According to r²SCAN, cubic ferrosoferric oxide (Fd-3m) (remark: not the ground state) has a magnetic moment per atom of 1.42 μB per atom. When it is measured, the saturation moment per atom is 0.586 μB (approximate).

At the PBE+D3(BJ) level, hexagonal TiReSe4 (P-6m2) shows a magnetic moment per atom of 0.07 μB per atom.

At the r²SCAN level, trigonal CdMn3Se4 (P3m1) ((0001) biaxial strain, ε = +1.6%) shows a magnetic moment per atom of 1.88 μB per atom.

According to GGA-PBE, orthorhombic BaSrCoNiO5 (Pmmm) (under 2 GPa pressure) has a magnetic moment per atom of 0.48 μB per atom.